| formula | system | theory | remark | total energy referenced to 0.5 NaCl-type MgO plus 0.5 wurtzite-type BeO [meV per formula unit] |
|---|---|---|---|---|
| cell of 16 MgO formula units in the NaCl structure with 8 Be substituting for Mg | most stable arrangement identified, cell fully relaxed at 0 GPa | DFT (PBEsol) | not checked against measurements; the rock-salt cell is probably only metastable; the rock-salt cell is far from its ideal form | 397.7 |